Y2Rh4Cu2B (I4/mmm) by DFT-r2SCAN → plasma frequency 3.93 eV, root mean square (RMS) electron velocity on the Fermi surface 6.44 ×10⁵ m/s, ρ_0λ product 20.7 ×10⁻¹⁶ Ω m², ħω_p,min 3.01 eV, plasma frequency along the direction where it is highest 4.32 eV, product of resistivity and electron mean free path along the most favourable axis 17.4 ×10⁻¹⁶ Ω m²
NaRe2O2F6 (C2/m) by DFT-r2SCAN → plasma frequency 4.18 eV, root mean square (RMS) electron velocity on the Fermi surface 6.79 ×10⁵ m/s, ρ_0λ product 19.7 ×10⁻¹⁶ Ω m², ħω_p,min 0.03 eV, plasma frequency along the direction where it is highest 7.24 eV, product of resistivity and electron mean free path along the most favourable axis 6.57 ×10⁻¹⁶ Ω m²
Ta2Ir2In (P4/mbm) by DFT-r2SCAN → plasma frequency 3.68 eV, root mean square (RMS) electron velocity on the Fermi surface 4.40 ×10⁵ m/s, ρ_0λ product 17.1 ×10⁻¹⁶ Ω m², ħω_p,min 3.34 eV, plasma frequency along the direction where it is highest 4.27 eV, product of resistivity and electron mean free path along the most favourable axis 13.0 ×10⁻¹⁶ Ω m²
La2Rh3CuGe4 (P-4m2) by DFT-r2SCAN → plasma frequency 4.20 eV, root mean square (RMS) electron velocity on the Fermi surface 4.43 ×10⁵ m/s, ρ_0λ product 13.1 ×10⁻¹⁶ Ω m², ħω_p,min 2.57 eV, plasma frequency along the direction where it is highest 4.81 eV, product of resistivity and electron mean free path along the most favourable axis 10.0 ×10⁻¹⁶ Ω m²
Cs3U2NpSe9 (P-3m1) by r²SCAN+rVV10 → plasma frequency 1.19 eV, root mean square (RMS) electron velocity on the Fermi surface 2.31 ×10⁵ m/s, ρ_0λ product 85.6 ×10⁻¹⁶ Ω m², ħω_p,min 1.00 eV, plasma frequency along the direction where it is highest 1.28 eV, product of resistivity and electron mean free path along the most favourable axis 75.5 ×10⁻¹⁶ Ω m²
Cu4Au3Al2 (P-1) by DFT-r2SCAN → plasma frequency 6.93 eV, root mean square (RMS) electron velocity on the Fermi surface 9.61 ×10⁵ m/s, ρ_0λ product 10.3 ×10⁻¹⁶ Ω m², ħω_p,min 6.27 eV, plasma frequency along the direction where it is highest 7.46 eV, product of resistivity and electron mean free path along the most favourable axis 9.03 ×10⁻¹⁶ Ω m²
Ca2RhCu (Amm2) by DFT-r2SCAN → plasma frequency 2.24 eV, root mean square (RMS) electron velocity on the Fermi surface 3.48 ×10⁵ m/s, ρ_0λ product 38.3 ×10⁻¹⁶ Ω m², ħω_p,min 2.12 eV, plasma frequency along the direction where it is highest 2.38 eV, product of resistivity and electron mean free path along the most favourable axis 32.2 ×10⁻¹⁶ Ω m²
Ca2Ir2ZnGa3 (Cm) by DFT-r2SCAN → plasma frequency 4.33 eV, root mean square (RMS) electron velocity on the Fermi surface 5.41 ×10⁵ m/s, ρ_0λ product 15.5 ×10⁻¹⁶ Ω m², ħω_p,min 2.01 eV, plasma frequency along the direction where it is highest 5.25 eV, product of resistivity and electron mean free path along the most favourable axis 10.1 ×10⁻¹⁶ Ω m²